TiTaNb2 (P4/mmm) | r2SCAN | states at the Fermi level per eV per atom of its element (Ti 3d) 1.31 | states at the Fermi level per eV per atom of its element (Ta 5d) 1.03 | states at the Fermi level per eV per atom of its element (Nb 4d) 1.22
Sr4Fe3RuO12 (P4/mmm) | HSE06 | sizes of the largest moments within atomic spheres (Fe) 3.93 μB | sizes of the largest moments within atomic spheres (Ru) 1.50 μB